non-crystalline In–Ga–Zn oxide with [In]:[Ga]:[Zn] = 3:1:2, Zn atom (neighbours O at 1.91, 2.01 and 2.05 Å; H at 1.67 Å; nearest metal Zn at 2.66 Å; 1.67 Å from the defect) at an O vacancy with one H 4.0 Å away (charge -1; as H on metal; the missing O was bonded to 2 In and 2 Zn; the metals nearest to the vacant site are In at 1.3 Å, In at 1.7 Å, In at 2.8 Å, Zn at 3.8 Å and Ga at 3.8 Å) by r2SCAN (remark: such values missed their lab check; a learned potential made the glass; metals trap two of the electrons, and in HSE06 such forms are almost never as stable as charge +1; the sign means little, as η is near 1) => ⁶⁷Zn quadrupole coupling constant (C_Q) -21.6 MHz, EFG asymmetry parameter η 0.95
aluminum nitride (No. 216), titanium replacing aluminum at the intrinsic stacking fault on the (111) plane, charge state +1 by r2SCAN (VASP) (remark: not checked against measurements; uncertain by about 0.02 eV from the potential step across the fault) => dopant segregation energy at the site closest to the fault plane, taken from the side of the polar fault with the lower dopant energy, negative values meaning segregation is favored 0.233 eV, minimum segregation energy over sites near the planar fault, for the side of the polar fault on which the defect has the lower energy, negative if bound to the fault 0.015 eV
AlH3Cl(ads) → AlH3(ads) + Cl(ads) on Al/Cu-terminated θ-CuAl2(101) by rev-vdW-DF2 (remark: this method puts whole depositions too far uphill) => reaction energy relative to isolated adsorbed species, without coadsorbate interactions -0.19 eV
InAl3As4 (P-43m), Hf on Al's site, an ordered alloy by r2SCAN with HSE06 band edges + a polaron self-interaction correction (remark: spin-orbit coupling matters here, and is left out; less sure for a partly filled d or f shell; this method missed its lab check) => (+/0) thermodynamic transition level above the valence band edge 1.61 eV, (+/0) thermodynamic transition level below the conduction band edge 0.54 eV